DFT results

When a Si dangling bond (backed by three Si) with added Cl near the interface of nitrided SiO2 on Si(001) (1.4 Å into the Si from interface 1) is calculated with HISS (remark: one site in one model; shallow levels aren't counted; a lower structure may be missing), the charge state stable for all Fermi levels in the Si band gap is 0.00 e.